DFT results

- rhombohedral GeSb<sub>2</sub>Te<sub>4</sub>(0001)/monoclinic ScAl<sub>3</sub>N<sub>4</sub>(010) [wurtzite (11-20)]: r2SCAN+rVV10 work of separation per unit area 0.477 J/m2, shortest distance across the interface 2.93 angstrom, interfacial dipole shift 0.0414 eV
- ErSb on CdTe(001): DFT-r2SCAN interface energy -0.0839 J/m2
- orthorhombic Na<sub>2</sub>PtO<sub>2</sub>(001)/cubic GaAs(110): r2SCAN+rVV10 work of separation per unit area 0.354 J/m2, shortest distance across the interface 3.13 angstrom, interfacial dipole shift -1.01 eV
- rhombohedral CaNi<sub>4</sub>O<sub>8</sub> (space group R-3m, #166): r2SCAN+U elastic shear modulus 59 GPa, modulus of elasticity 150 GPa
- C2/m CuAl(10-1) on P-1 In4Sn3O12(001): r2SCAN+rVV10 shortest distance across the interface 1.77 angstrom, interfacial dipole shift -0.0778 eV
- hexagonal NiSb(10-10)/hexagonal BN(0001): r2SCAN+rVV10 (remark: this method failed a lab check: work of separation) work of separation per unit area 0.296 J/m2
- L10 MnPt(001)/cubic CaSe(100) contact: r2SCAN+rVV10 with HSE06 band edges (remark: this method failed a lab check: a barrier's change between two metals on one substrate) n-type Schottky barrier 1.32 eV, p-type Schottky barrier 1.53 eV
- orthorhombic YGe(111)/rhombohedral Ba<sub>3</sub>As<sub>2</sub>O<sub>8</sub>(01-15): r2SCAN+rVV10 (remark: this method failed a lab check: work of separation) work of separation per unit area 1.13 J/m2
- P63mc GaN(0001)A on P63/mmc GaS(0001), fit 2: r2SCAN+rVV10 with HSE06 band edges E<sub>v</sub>(GaN) - E<sub>v</sub>(GaS) -1.81 eV, E<sub>c</sub>(GaN) - E<sub>c</sub>(GaS) -0.885 eV
- V(110) deposited on baddeleyite-structured HfO<sub>2</sub>(001): r2SCAN+rVV10 (remark: this method failed a lab check: a work of adhesion's change between two substrates) interface separation energy 2.75 J/m2, min(W<sub>sep</sub>, 2γ_metal) 2.75 J/m2, Young–Dupré contact angle 93.3 deg
- fcc Ag(110)/tetragonal BaTe<sub>2</sub>(112): r2SCAN+rVV10 shortest distance across the interface 2.77 angstrom, interfacial dipole shift 0.489 eV
- Pbcn MgNb2O6(100) on I4/mmm XeF2(101): r2SCAN+rVV10 work of separation per unit area 0.526 J/m2, shortest distance across the interface 1.97 angstrom, interfacial dipole shift 0.232 eV
- monoclinic SrGeS<sub>3</sub> (space group P2<sub>1</sub>/c, #14), (001)-oriented surface: r2SCAN+rVV10 surface energy 0.55 J/m2
- P-1 Ca2V2O7(001) on P63/mmc MoSe2(0001): r2SCAN+rVV10 with HSE06 band edges E<sub>v</sub>(Ca<sub>2</sub>V<sub>2</sub>O<sub>7</sub>) - E<sub>v</sub>(MoSe<sub>2</sub>) -2.29 eV, E<sub>c</sub>(Ca<sub>2</sub>V<sub>2</sub>O<sub>7</sub>) - E<sub>c</sub>(MoSe<sub>2</sub>) 0.815 eV
- cubic Nb<sub>6</sub>FeAl (space group Pm-3, #200): r2SCAN+rVV10 formation enthalpy -0.11 eV per atom
- cubic Pd<sub>13</sub>Te<sub>3</sub>(100)/cubic TaN(100), coincidence cell 2: r2SCAN+rVV10 work of separation per unit area 2.40 J/m2, shortest distance across the interface 2.19 angstrom, CPD 1.59 eV
- Pbcn FeAl3Si2(001) on Fm-3m Au(110), fit 4: r2SCAN+rVV10 work of separation per unit area 3.61 J/m2, shortest distance across the interface 2.44 angstrom, CPD -0.486 eV
- cubic HoTl(100)/tetragonal Ba<sub>2</sub>PbO<sub>4</sub>(001): r2SCAN+rVV10 (remark: this method failed a lab check: work of separation) work of separation per unit area 3.44 J/m2
- I4/mmm Ba2ZrO4(110) on P21/c TaON(100): r2SCAN+rVV10 work of separation per unit area 1.79 J/m2, shortest distance across the interface 1.85 angstrom, interfacial dipole shift -1.46 eV
- Lu3BC3 (space group Cmcm), partner: MgO(001): a learned potential, on a structure that it relaxed and DFT didn't W<sub>ad</sub> on MgO(001) (MLIP energies and relaxed geometry, no DFT relaxation) 0.64 J/m2, wetting ratio with MgO(001) from a machine-learned potential (structure relaxed with that potential, not with DFT) 0.16
- orthorhombic Y<sub>3</sub>Ge<sub>5</sub>(010)/trigonal CaCd<sub>2</sub>P<sub>2</sub>(0001): r2SCAN+rVV10 (remark: this method failed a lab check: work of separation) work of separation per unit area 1.13 J/m2
- tetragonal Co<sub>2</sub>B(101)/tetragonal AlInAs<sub>2</sub>(100) [zincblende (110)]: r2SCAN+rVV10 (remark: this method failed a lab check: work of separation) work of separation per unit area 2.37 J/m2
- Pa-3 PdAs2(110) on P42/nmc HfO2(100): r2SCAN+rVV10 shortest distance across the interface 1.84 angstrom, interfacial dipole shift 1.20 eV
- palmierite-type Ba<sub>3</sub>V<sub>2</sub>O<sub>8</sub>(01-12)/cubic LaN(100) heterojunction: r2SCAN+rVV10 with HSE06 band edges E<sub>v</sub>(Ba<sub>3</sub>V<sub>2</sub>O<sub>8</sub>) - E<sub>v</sub>(LaN) -4.13 eV, E<sub>c</sub>(Ba<sub>3</sub>V<sub>2</sub>O<sub>8</sub>) - E<sub>c</sub>(LaN) 0.565 eV